orthorhombic ordered AgTe₀.₅SSe₀.₅ (space group Cmc2₁), (010) face, 8.4 Å thick film; PET-OMAD-S (machine-learned potential); specific surface energy: 0.11 J m⁻²
tetragonal ordered Sr₀.₇₅Ca₀.₂₅S (space group P4/mmm), (110) face, 5.9 Å thick film; HISS (remark: doubtful: it includes the strain energy of another functional's geometry); specific surface energy: 0.42 J m⁻²
tetragonal La₅SnTe₄ (space group I4/m), (110) face, 14.4 Å thick film; r2SCAN+SOC (remark: doubtful: it includes the strain energy of another functional's geometry); specific surface energy: 0.62 J m⁻²
trigonal La₂Pd₆Al (space group P-3m1), (10-10) face, 9.9 Å thick film; DFT-HSE06 (remark: doubtful: it includes the strain energy of another functional's geometry); specific surface energy: 1.29 J m⁻²
trigonal MgCd₂Zn₃S₆ (space group P31m), (10-10) face, 11.7 Å thick film; DFT-PBEsol; specific surface energy: 0.38 J m⁻²
orthorhombic ordered Hf₀.₅Ti₀.₅C (space group Pmmn), (100) face, 9.5 Å thick film; DFT-r2SCAN; specific surface energy: 3.75 J m⁻²
Sr3As2 (space group Immm), (100) surface, 13.7 Å film; WC (remark: doubtful: it includes the strain energy of another functional's geometry); specific surface energy: 0.75 J m⁻²
tetragonal BaRh₂Ge₂ (space group I4/mmm), (101) face, 3.9 Å thick film; DFT-r2SCAN; specific surface energy: 1.23 J m⁻²
rhombohedral SrCaNiZn (space group R3m), (11-20) face, 6.3 Å thick film; r2SCAN+rVV10; specific surface energy: 0.86 J m⁻²
tetragonal LaIrSn₃ (space group I4mm), (100) face, 11.9 Å thick film; DFT-HSE06 (remark: doubtful: it includes the strain energy of another functional's geometry); specific surface energy: 0.83 J m⁻²
WFe2Al (space group P4/mmm), (110) surface, 4.0 Å film; DFT-r2SCAN; specific surface energy: 2.16 J m⁻²
tetragonal Ta₂WCu (space group P4/mmm), (110) face, 4.6 Å thick film; r2SCAN+SOC; specific surface energy: 2.57 J m⁻²
Mg4Pd3Au (space group R-3m), (11-20) surface, 6.7 Å film; PET-OMAD-S (machine-learned potential); specific surface energy: 1.06 J m⁻²
tetragonal Sr₂AgZn (space group P4/mmm), (110) face, 5.4 Å thick film; DFT (LDA); specific surface energy: 0.80 J m⁻²
orthorhombic Hf₆Fe₅Co (space group Immm), (001) face, 6.6 Å thick film; DFT-PBEsol; specific surface energy: 2.49 J m⁻²
trigonal Au₃Ag₃In₂ (space group P3m1), (11-20) face, 5.9 Å thick film; DFT-PBEsol; specific surface energy: 0.79 J m⁻²